Simulation summary

At the r2SCAN level, ScZnIn in P6$_3$mc shows a V$_{zz}$(Sc) of -2.04 ×10²¹ V/m², an asymmetry parameter η of the Sc EFG tensor of 0.00, a magnitude of C$_Q$(Sc) of 10.8 MHz, a Sc NQR frequency ν$_{NQR}$ (highest line) of 2.32 MHz, a V$_{zz}$(Zn) of 2.18 ×10²¹ V/m² and an asymmetry parameter η of the Zn EFG tensor of 0.00.